r2SCAN predicts that Pt4Zn2InGa (space group Amm2) has a mean distance from In to its 12 nearest neighbours of 2.794 Å.

r2SCAN gives orthorhombic Mg<sub>6</sub>In<sub>2</sub>Ga (space group No. 71) a mean distance from In to its 12 nearest neighbours of 3.137 Å.